DFT results

Q: What does r²SCAN give for the oxygen–phosphorus complex (O_{N}–P_{Si}) in beta-silicon nitride in P63/m (Cs-symmetric defect, net charge 0)?
A: The mean distance from O to 2 Si neighbours (for the defect's O) is 1.639 Å and the net spin moment is 0 μB.

Task: estimate the HSE06 at r2SCAN's lattice result for the tellurium–oxygen complex (Te_{Si}–O_{i}) in diamond cubic silicon (Cs-symmetric defect, net charge +1).
Answer: mean distance from O to 2 Si neighbours (for the defect's O, 64-site cell, one k-point) 1.611 Å

Q: What does r²SCAN give for the oxygen–titanium complex (O_{C}–Ti_{Si}) in 4H-silicon carbide in P63mc (4H host, defect with charge 0 and Cs point-group symmetry) (remark: the ground state's spin is unsure)?
A: The mean distance from O to 2 Si neighbours (for the defect's O) is 1.694 Å and the net spin moment is 0 μB.